| crystal | space group | system | theory | remark | result | observed |
|---|---|---|---|---|---|---|
| beta-gallium(III) oxide | C2/m | (Al_{Ga} + v_{O}) complex, with the Ga site 6-coordinated by O (⟨d⟩ = 2.00 Å) and the O site 3-coordinated by Ga (⟨d⟩ = 1.87 Å), net spin moment 1 μ_B at q = +1, 0 μ_B at q = 0, q = +1 metastable | HSE06 | one charge is never the lowest (negative U); the pair isn't bound at some charges | donor level (1+/0) above Ev 2.02 eV; donor level (1+/0) below Ec 2.19 eV | - |
| baddeleyite-type hafnia | - | (Nb_{Hf} + Sn_{Hf}) complex, most favourable atomic arrangement for each defect charge | r²SCAN | its two charges lie on unlike sites or axes; not checked against measurements | donor level (1+/0) above Ev 3.13 eV; pressure dependence of the (+1/0) level above EV, d(ET − EV)/dP 15 meV/GPa; shift per unit pressure of the (+1/0) trap depth measured from the conduction band edge, EC − ET -10 meV/GPa | - |
| monoclinic IGZO (InGaZnO4) | P2/m | (Sn_{Ga} + v_{Zn}) complex, ordered-cation model, N↑ − N↓ equivalent to 1 μB at q = +2 and 0 μB at q = +1 | DD-r²SCAN | one charge is never the lowest (negative U) | double donor level (2+/1+) above Ev 1.61 eV; double donor level (2+/1+) below Ec 2.47 eV | - |
| wurtzite cadmium sulphide | P63mc | Li_{i} defect | r²SCAN+rVV10 with HSE06 band edges + a hydrogenic model with r²SCAN's band mass | a lower state may be missing | donor level (1+/0) above Ev 2.20 eV; donor level (1+/0) below Ec 0.03 eV | CdS (P63mc): defect level below the conduction band = 28 meV (for Li, donor, interstitial), defect level below the conduction band = 28.6 meV (for Li, interstitial donor) |